Within r2SCAN meta-GGA, tetragonal MgSc2Y3 (space group #123) is found to have a reflectance (450 nm) of 52 %, a reflectance (550 nm) of 50 %, a reflectance (633 nm) of 46 % and a reflectance (650 nm) of 47 %.
Within r2SCAN meta-GGA, orthorhombic Ag6Mg6Y (space group #71) is found to have a reflectance (450 nm) of 61 %, a reflectance (550 nm) of 72 %, a reflectance (633 nm) of 81 % and a reflectance (650 nm) of 82 %.
tetragonal AlInAu (space group #129) was studied in r2SCAN meta-GGA, where its reflectance (450 nm) equals 64 %, its reflectance (550 nm) equals 47 %, its reflectance (633 nm) equals 45 % and its reflectance (650 nm) equals 49 %.
Within r2SCAN meta-GGA, tetragonal Ir2ZrHfCa (space group #119) is found to have a reflectance (450 nm) of 41 %, a reflectance (550 nm) of 43 %, a reflectance (633 nm) of 44 % and a reflectance (650 nm) of 45 %.
orthorhombic Zn5Rh6B (space group #71) was studied in r2SCAN meta-GGA, where its reflectance (450 nm) equals 49 %, its reflectance (550 nm) equals 51 %, its reflectance (633 nm) equals 49 % and its reflectance (650 nm) equals 49 %.
Within r2SCAN+rVV10, tetragonal Bi2Pd2La (space group #129) is found to have a reflectance (450 nm) of 45 %, a reflectance (550 nm) of 52 %, a reflectance (633 nm) of 49 % and a reflectance (650 nm) of 49 %.
tetragonal Sn2In6RhLa2 (space group #123) was studied in r2SCAN meta-GGA, where its reflectance (450 nm) equals 61 %, its reflectance (550 nm) equals 63 %, its reflectance (633 nm) equals 64 % and its reflectance (650 nm) equals 65 %.
Within r2SCAN meta-GGA, Pd2PtCu5 (space group I4/mmm) is found to have a reflectance (450 nm) of 57 %, a reflectance (550 nm) of 65 %, a reflectance (633 nm) of 68 % and a reflectance (650 nm) of 68 %.